| crystal | symmetry | functional | average volume per atom [Å3/atom] |
|---|---|---|---|
| Pb$_{3}$Ni$_{2}$Se$_{5}$ | Cmmm | r²SCAN+rVV10 | 23.8 |